Simulation summary

Within SevenNet-l3i5 (machine-learned potential), K2NaInF6 in I4/m is found to have a formation energy of -2.80 eV per atom.

Within r²SCAN, rhombohedral Sc3As2 in R-3m, No. 166 is found to have a formation energy of -1.18 eV per atom.

rhombohedral Li3MoSe3F3 in R3, No. 146 was studied in HSE06, where its formation energy equals -1.64 eV per atom.

Within RPA@r2SCAN, orthorhombic ReVB2 in Amm2, No. 38 is found to have a formation energy of -0.55 eV per atom.

Within HSE06, tetragonal FeCo2In4 in I4/mmm, No. 139 (remark: doubtful: the cell isn't fully relaxed) is found to have a formation energy of 0.10 eV per atom.

In5GaAs2P4 in C2 was studied in PBEsol, where its formation energy equals -0.23 eV per atom.

orthorhombic LaTlOSe2 in Aem2, No. 39 was studied in SevenNet-0+D3(BJ) (machine-learned potential), where its formation energy equals -1.66 eV per atom.

trigonal Hg3Cd3SeTe5 in P3m1, No. 156 was studied in LDA, where its formation energy equals -0.25 eV per atom.

Within PBEsol, PtAu2Al in I4/mcm is found to have a formation energy of -0.39 eV per atom.

orthorhombic LaOs2B2 in Fddd, No. 70 was studied in r²SCAN, where its formation energy equals -0.52 eV per atom.

monoclinic AgAuSe2 in C2/m, No. 12 was studied in vdW-DF3-opt1, where its formation energy equals -0.06 eV per atom.

monoclinic KAgAcScSe4 in P2/m, No. 10 was studied in optB86b-vdW, where its formation energy equals -1.41 eV per atom.